Calculated properties

HSE06-D3(BJ)//r2SCAN+rVV10 predicts that the reaction Hf(NH2)3* + Cl* → Hf vacancy + HfCl(NH2)3(g) at a top Hf atom (originally bonded to 4 O and 3 Cl) on chlorinated monoclinic HfO2(-111), with 9.2 Cl per nm² (1.31 nm² cell) (remark: not checked against measurements; includes the strain of a crowded layer; may include a rearrangement of the surface) has an energy to desorb the etch product of 4.08 eV.